## hexagonal TaN (space group P-62m), C at a vacancy trap on the N sublattice, 5 Ta around C, vacancy creation plus C insertion, diamond and elemental N reservoirs
PBEsol on rescaled r2SCAN geometries results
remark: not checked against measurements
heat of solution without zero-point correction: 1.41 eV